At the r²SCAN0 level, triclinic PdCa$_7$Sr$_8$O$_{16}$ (space group P$\bar{1}$) shows a net magnetization of 0.00 μ_B/atom.
At the GW (G0W0@HSE06) level, spinel zinc gallate (start: HSE06) shows a computed band-gap energy of 5.46 eV.
At the r²SCAN+rVV10 level, the (0001) facet of hexagonal Nb$_2$SnTlS$_4$ (space group P$\bar{6}$m2) shows a surface energy per unit area of 0.36 J/m^2.
At the DFT-r2SCAN level, cubic Ga$_{12}$IrCa$_4$ (space group Im$\bar{3}$m) shows a density ρ of 6.07 g cm⁻³, an atomization energy per atom of 3.35 eV atom⁻¹ and a density of states at the Fermi level of 0.496 per eV per atom.
According to DFT-r2SCAN, the (10$\bar{1}$2) facet of hexagonal Mo$_6$Ti$_9$N$_{14}$ (space group P6$_3$/mcm) has a workfunction of 3.70 eV.
According to the study of a defect (r²SCAN, against HSE06's band edges), the Cd$_{\mathrm{In}}$ defect in trigonal AlInAg$_2$O$_4$ (space group P$\bar{3}$m1) has a defect formation energy at mid-gap under the most favorable growth conditions of 0.93 eV.
At the DFT-HSE06 level, CaYScTiO6 (space group Pc) shows a computed direct band gap of 4.83 eV and a computed band gap with SOC of 4.83 eV.
According to r²SCAN+rVV10, the (10$\bar{1}$0) facet of trigonal YTbSb$_2$ (space group P$\bar{3}$m1) has a workfunction of 4.67 eV.
At the DFT-r2SCAN level, the (10$\bar{1}$1) facet of rhombohedral CoTa (space group R$\bar{3}$m) shows a surface energy per unit area of 2.96 J/m^2.
According to DFT-r2SCAN, tetragonal Al$_8$Ni$_7$Sr (space group P4/mmm) has a ΔE$_f$ of -0.54 eV atom⁻¹.
At the DFT-r2SCAN level, trigonal Ga$_5$Ni$_4$Co$_3$ (space group P3m1) shows a largest atomic magnetic moment of 1.30 μB, a spontaneous magnetization of 0.00 T, an abs(P(E$_F$)) of 0.00 % and a ferromagnetic stabilization energy relative to the lowest competing magnetic order of -11.5 meV per magnetic atom.
According to DFT-r2SCAN, triclinic WTi$_5$Zr$_3$AlO$_{20}$ (space group P$\bar{1}$) has a density ρ of 5.48 g cm⁻³, a decomposition energy (negative if stable) of 22 meV/atom and an atomization energy per atom of 6.93 eV atom⁻¹.
According to the study of a defect in HSE06 (with r²SCAN+rVV10's lattice and size correction), the H$_{\mathrm{i}}$ defect in rhombohedral Mo$_6$MgCl$_{14}$ (space group R$\bar{3}$) has an E$_C$ − E$_D$ of interstitial hydrogen (HSE06) of 1.63 eV, a defect acceptor charge transition level (CTL) relative to E$_V$ from the HSE06 hybrid functional of 2.46 eV, a distance of the deepest charge transition level from the closer band edge, calculated with HSE06 of 1.63 eV and a formation energy of interstitial H⁺ at the valence band maximum (HSE06, relative to H$_2$ gas) of 0.23 eV.
According to DFT-r2SCAN, rhombohedral RuAlO$_3$ (space group R32) has a ΔE$_f$ of -2.09 eV atom⁻¹.
At the DFT-r2SCAN level, fluorite-type Ga$_2$Pt shows a shear elastic modulus of 23 GPa and a modulus of elasticity in tension of 66 GPa.
According to HSEsol, Ca5Ag12CdTe12 (space group P-31m) has a computed band-gap energy of 0.80 eV.